Simulation summary

When Rb2NbTe3O12 (space group R-3m) is calculated with r²SCAN, the density of states at the Fermi level with spin-orbit coupling is 0.17 per eV per atom.

When Tm5Ir3 (space group P4/ncc) is calculated with r²SCAN, the density of states at the Fermi level with spin-orbit coupling is 0.57 per eV per atom.

When Pd8SbTe2 (space group C2/m) is calculated with r²SCAN, the density of states at the Fermi level with spin-orbit coupling is 0.42 per eV per atom.

We ran r²SCAN on LaNb6Sn6 (space group Immm) and found that its density of states at the Fermi level with spin-orbit coupling is 0.31 per eV per atom.

We ran r²SCAN on Rb3KHg2F9 (space group P-3m1) and found that its density of states at the Fermi level with spin-orbit coupling is 0.19 per eV per atom.

We ran r²SCAN on NbAuAl (space group P63/mmc) and found that its density of states at the Fermi level with spin-orbit coupling is 0.54 per eV per atom.

We ran r²SCAN on TaV2C2 (space group R-3m) and found that its density of states at the Fermi level with spin-orbit coupling is 0.48 per eV per atom and its atomization energy per atom with SOC is 6.99 eV per atom.

When Ni3Au4 (space group I4/mmm) is calculated with r²SCAN, the density of states at the Fermi level with spin-orbit coupling is 0.69 per eV per atom.

When In8GaBi2 (space group Immm) is calculated with r²SCAN, the density of states at the Fermi level with spin-orbit coupling is 0.44 per eV per atom.

When SrPb2PtO6 (space group P21/c) is calculated with r²SCAN, the density of states at the Fermi level with spin-orbit coupling is 0.18 per eV per atom.

We ran r²SCAN on Pt9Ag3B5 (space group P-62m) and found that its density of states at the Fermi level with spin-orbit coupling is 0.23 per eV per atom.

When Ti2NiPt (space group Pmmn) is calculated with r²SCAN, the density of states at the Fermi level with spin-orbit coupling is 0.43 per eV per atom and the atomization energy per atom with SOC is 5.44 eV per atom.

We ran r²SCAN on YZrAu4 (space group P4/mmm) and found that its density of states at the Fermi level with spin-orbit coupling is 0.30 per eV per atom.

We ran r²SCAN+rVV10 on Cs2RbSnSb2 (space group Ibam) and found that its density of states at the Fermi level with spin-orbit coupling is 0.36 per eV per atom.

When Tb6Ni2Sn (space group Immm) is calculated with r²SCAN, the density of states at the Fermi level with spin-orbit coupling is 0.85 per eV per atom.

We ran r²SCAN on TaFeB (space group P-62m) and found that its density of states at the Fermi level with spin-orbit coupling is 0.39 per eV per atom and its atomization energy per atom with SOC is 6.67 eV per atom.